Ti(OMe)4 adsorbed on bare NiSi(010), in the setting Pnma, whose b is the shortest axis, coverage 0.89 per nm², intact / vdW-DF2 (remark: partly dissociated, with a bond stretched by over 18%; the thin slab distorts; the surface is metastable, as it has a lower form) / shortest bond from adsorbate Ti to surface Ni 2.39 Å